When tetragonal SiS2 is calculated with DFT (LDA), the electron effective mass m* is 0.53 m_e.

We ran DFT (LDA) on half-Heusler TiPtGe (+0.75% [110] uniaxial strain) (remark: doubtful) and found that its electron effective mass m* is 0.51 m_e.

When B1 AlN (+0.75% [001] uniaxial strain) is calculated with TASK, the electron effective mass m* is 0.33 m_e.

We ran GLLB-SC on Br6 Pd1 S2 (No. 2) (remark: doubtful) and found that its electron effective mass m* is 0.81 m_e.

We ran MS1 on Rb2LaYTe4 (P2/m) (remark: doubtful) and found that its electron effective mass m* is 0.57 m_e.

When BeP2 (beryllium phosphide) (No. 14) (2.5 GPa) is calculated with DFT-PBEsol (remark: doubtful), the electron effective mass m* is 0.44 m_e.

We ran rev-vdW-DF2 on CCl2F3I (Cmce) (-2.4% uniaxial strain along [001]) (remark: doubtful) and found that its electron effective mass m* is 4.07 m_e.

We ran rVV10 on C4H5N3O2 (P1) (+2% uniaxial strain along [010]) (remark: doubtful) and found that its electron effective mass m* is 3.16 m_e.